{"compound": "MgRu2Si", "space_group": "Cmcm, No. 63", "method": "r2SCAN meta-GGA", "volume [Å³/atom]": 14}
{"compound": "Ba4ZrTi3O12", "space_group": "I4mm, No. 107", "method": "r2SCAN meta-GGA", "volume [Å³/atom]": 13}
{"compound": "Fm-3m Al (111)/R-3c AlF3 (01-12) stack, fit 4", "method": "r2SCAN+rVV10", "remark": "this method failed a lab check: work of separation", "ideal work of separation (W_sep) [J m-2]": 0.416}
{"compound": "zircon-structured HfSiO4 (100) covered by Ni (001)", "method": "r2SCAN+rVV10 with HSE06 band edges", "φBn [eV]": 2.79}